{"formula": "amorphous SiO2 with 4.1 OH per nm²", "case": "bis(acetylacetonato)dicarbonylruthenium adsorbed, 1.45 nm² cell", "xc": "transition-state theory on optB88-vdW//r²SCAN+rVV10", "remark": "not checked against measurements; one patch of a glass that a learned potential made; the slab has a lower form", "Arrhenius activation energy for molecular desorption (250 °C) [eV]": 1.46, "base-10 logarithm of the rate constant for desorption of the intact molecule in s⁻¹ at 150 °C": 3.1, "base-10 logarithm of the rate constant for desorption of the intact molecule in s⁻¹ at 250 °C": 6.4, "base-10 logarithm of the rate constant for desorption of the intact molecule in s⁻¹ at 350 °C": 8.7, "base-10 logarithm of the rate constant for desorption of the intact molecule in s⁻¹ at 450 °C": 10.3}
{"formula": "hydroxylated monoclinic ZrO2(-111), with 4.5 bridging OH per nm²", "case": "MoO2Cl2 adsorbed on a full inhibitor layer of acetylacetone (enol) (bound by Hacac + OH* → C5H7O2* + H2O; 3.0 per nm²), 1.33 nm² cell", "xc": "transition-state theory on r²SCAN+rVV10", "remark": "not checked against measurements; with estimated vibrations", "Arrhenius activation energy for molecular desorption (400 °C) [eV]": 0.86, "log10 of the pre-exponential for desorption of the adsorbed molecule without reaction, in s⁻¹, at 400 °C": 18.6, "base-10 logarithm of the rate constant for desorption of the intact molecule in s⁻¹ at 250 °C": 10.3, "base-10 logarithm of the rate constant for desorption of the intact molecule in s⁻¹ at 400 °C": 12.2}
{"formula": "clean Ru(0001)", "case": "tricarbonyl(2,3-dimethylbutadiene)ruthenium adsorbed on a full inhibitor layer of acetylacetone (enol) (bound by Hacac → C5H7O2* + ½ H2; 2.5 per nm²), less one molecule per cell,, slab cell with a surface area of 1.57 nm²", "xc": "transition-state theory on r²SCAN+rVV10", "remark": "not checked against measurements; it binds more strongly between the inhibitors; the inhibitors move aside, over an unknown barrier; with estimated vibrations", "Arrhenius activation energy for molecular desorption (250 °C) [eV]": 1.00, "log10 of the pre-exponential for desorption of the adsorbed molecule without reaction, in s⁻¹, at 250 °C": 19.8, "base-10 logarithm of the rate constant for desorption of the intact molecule in s⁻¹ at 150 °C": 7.9, "base-10 logarithm of the rate constant for desorption of the intact molecule in s⁻¹ at 250 °C": 10.2, "base-10 logarithm of the rate constant for desorption of the intact molecule in s⁻¹ at 350 °C": 11.7}
{"formula": "bare TiN(100)", "case": "MoCl5 adsorbed on a full inhibitor layer of trichloro(propyl)silane (bound by Si(nPr)Cl3 → SiC3H7Cl2* + Cl*; 1.7 per nm²), less one molecule per cell,, 1.78 nm² cell", "xc": "transition-state theory on optB88-vdW//r²SCAN+rVV10", "remark": "not checked against measurements; its electronic state is in doubt; with estimated vibrations", "Arrhenius activation energy for molecular desorption (400 °C) [eV]": 5.20, "base-10 logarithm of the rate constant for desorption of the intact molecule in s⁻¹ at 250 °C": -30.9, "base-10 logarithm of the rate constant for desorption of the intact molecule in s⁻¹ at 400 °C": -19.7, "base-10 logarithm of the rate constant for desorption of the intact molecule in s⁻¹ at 550 °C": -12.6}